DFT results

With r2SCAN, we obtain for NiRh2Se2 (Ibam, #72) a states at the Fermi level per eV per atom of its element (Ni 3d) of 0.38, a states at the Fermi level per eV per atom of its element (Rh 4d) of 0.52 and a states at the Fermi level per eV per atom of its element (Se 4p) of 0.18.
Calculations on ordered K0.5Li0.5RuO4 (C2/m, #12) with r2SCAN yield a states at the Fermi level per eV per atom of its element (Ru 4d) of 1.31 and a states at the Fermi level per eV per atom of its element (O 2p) of 0.54.
Calculations on BaCu2Ge (Pmmn, #59) with r2SCAN yield a states at the Fermi level per eV per atom of its element (Ba 5d) of 0.53, a states at the Fermi level per eV per atom of its element (Cu 3d) of 0.050, a states at the Fermi level per eV per atom of its element (Ge 4s) of 0.015 and a states at the Fermi level per eV per atom of its element (Ge 4p) of 0.16.
Calculations on EuGdSe2 (R-3m, #166) with r²SCAN+rVV10 yield a states at the Fermi level per eV per atom of its element (Eu 5d) of 0.44, a states at the Fermi level per eV per atom of its element (Eu 4f) of 0.16, a states at the Fermi level per eV per atom of its element (Gd 5d) of 0.70, a states at the Fermi level per eV per atom of its element (Gd 4f) of 0.19 and a states at the Fermi level per eV per atom of its element (Se 4p) of 0.058.
With r2SCAN, we obtain for CaMg11Ag (C2/m, #12) a states at the Fermi level per eV per atom of its element (Ca 3d) of 1.09 and a states at the Fermi level per eV per atom of its element (Ag 4d) of 0.032.
With r²SCAN+rVV10, we obtain for Sr19In8N7 (Fm-3m, #225) a states at the Fermi level per eV per atom of its element (Sr 4d) of 0.20, a states at the Fermi level per eV per atom of its element (In 5s) of 0.001, a states at the Fermi level per eV per atom of its element (In 5p) of 0.23 and a states at the Fermi level per eV per atom of its element (N 2p) of 0.029.
With r2SCAN, we obtain for MgHfRh2 (P4/mmm, #123) a states at the Fermi level per eV per atom of its element (Hf 5d) of 0.17 and a states at the Fermi level per eV per atom of its element (Rh 4d) of 0.069.
Calculations on YCu2In5 (Immm, #71) with r2SCAN yield a states at the Fermi level per eV per atom of its element (Y 4d) of 0.58, a states at the Fermi level per eV per atom of its element (Cu 3d) of 0.063, a states at the Fermi level per eV per atom of its element (In 5s) of 0.078 and a states at the Fermi level per eV per atom of its element (In 5p) of 0.20.
With r2SCAN, we obtain for CaYPt4 (F-43m) a states at the Fermi level per eV per atom of its element (Ca 3d) of 0.28, a states at the Fermi level per eV per atom of its element (Y 4d) of 0.68 and a states at the Fermi level per eV per atom of its element (Pt 5d) of 0.54.
Calculations on Ba4Bi3ZnO12 (Im-3m) with r2SCAN yield a states at the Fermi level per eV per atom of its element (Ba 5d) of 0.002, a states at the Fermi level per eV per atom of its element (Bi 6s) of 0.12, a states at the Fermi level per eV per atom of its element (Bi 6p) of 0.014, a states at the Fermi level per eV per atom of its element (Zn 3d) of 0.010 and a states at the Fermi level per eV per atom of its element (O 2p) of 0.069.
With r2SCAN, we obtain for Pd7Ge2Bi (I4/mmm) a states at the Fermi level per eV per atom of its element (Pd 4d) of 0.25, a states at the Fermi level per eV per atom of its element (Ge 4s) of 0.072, a states at the Fermi level per eV per atom of its element (Ge 4p) of 0.37, a states at the Fermi level per eV per atom of its element (Bi 6s) of 0.096 and a states at the Fermi level per eV per atom of its element (Bi 6p) of 0.65.
Calculations on Ba2GaGeAs (Pmmn) with r²SCAN+rVV10 yield a states at the Fermi level per eV per atom of its element (As 4p) of 0.10.
With r2SCAN, we obtain for Mn2RhSi (I-4m2, #119) a states at the Fermi level per eV per atom of its element (Mn 3d) of 0.56, a states at the Fermi level per eV per atom of its element (Rh 4d) of 0.39 and a states at the Fermi level per eV per atom of its element (Si 3p) of 0.29.
Calculations on TiFe3Co4 (Pmmm) with r2SCAN yield a states at the Fermi level per eV per atom of its element (Ti 3d) of 0.69, a states at the Fermi level per eV per atom of its element (Fe 3d) of 0.33 and a states at the Fermi level per eV per atom of its element (Co 3d) of 0.14.
With r2SCAN, we obtain for In5Sn2 (C2/m) a states at the Fermi level per eV per atom of its element (In 5s) of 0.11, a states at the Fermi level per eV per atom of its element (In 5p) of 0.26, a states at the Fermi level per eV per atom of its element (Sn 5s) of 0.072 and a states at the Fermi level per eV per atom of its element (Sn 5p) of 0.38.
With r2SCAN, we obtain for SrAl (Pmmn, #59) a states at the Fermi level per eV per atom of its element (Sr 4d) of 0.46 and a states at the Fermi level per eV per atom of its element (Al 3p) of 0.26.